Within r²SCAN, In<sub>7</sub>PAs<sub>4</sub>Sb<sub>2</sub> in R3m (remark: doubtful: it includes the strain energy of another functional's geometry) is found to have a formation energy of -0.32 eV/atom. Within HSE, Cs<sub>2</sub>NaNF<sub>6</sub> in Fm-3m (at 3 gigapascals) is found to have a lattice constant a of 8.435 Å, a density of 4.614 g/cm³, a mean distance to the nearest neighbour of 2.106 Å, a shortest distance from Cs to its first shell of neighbours of 2.997 Å, a longest distance from Cs to its first shell of neighbours of 2.997 Å and a change in volume of -6.285 %. WNi7 in I4/mmm was studied in vdW-DF-C09, where its volume equals 11.0 Å³/atom. Au<sub>2</sub>Ge<sub>3</sub> in P6<sub>3</sub>/mmc was studied in MS-PBEl, where its formation energy equals -0.03 eV/atom. Within evGW0@r2SCAN, In<sub>2</sub>Al<sub>2</sub>BP<sub>5</sub> in Cm (biaxially strained by -2.4% in the (010) plane) is found to have a calculated smallest direct gap of 1.539 eV. CaCu<sub>2</sub>Ga in R-3m was studied in HSE, where its elastic Debye temperature equals 307.0 K. HP2-SiS2 in P21/c was studied in r²SCAN, where its electron effective mass equals 0.92 m_e. Within EAM (force field), Pt7Pd in Fm-3m is found to have a volume of 15.0 Å³/atom. Within PET-OMat-S (machine-learned potential), CoCuAl in P3m1 is found to have a shear modulus (Hill average) of 55.00 GPa, a Young's modulus (Hill average) of 144.4 GPa, an elastic constant C11 of 194.3 GPa, an elastic constant C12 of 97.73 GPa, an elastic constant C13 of 84.19 GPa and an elastic constant C33 of 237.1 GPa. Within GGA-PBEsol, Hf<sub>6</sub>Sn<sub>2</sub>As in P-62m (remark: without LO-TO splitting) is found to have a highest zone-center phonon of 270 cm-1. Cs<sub>3</sub>AuGe<sub>4</sub> in Pmmn (under biaxial strain of +2.4% in the (001) plane, other dimensions fixed) was studied in r²SCAN (remark: doubtful), where its hole mass (harmonic mean over directions) equals 0.467 m_e. Within GGA-PBEsol, Pd<sub>2</sub>CuIn in P4/mmm (biaxially strained by +1% in the (110) plane) (remark: doubtful) is found to have a mean Fermi velocity of 6.054 10⁵ m/s.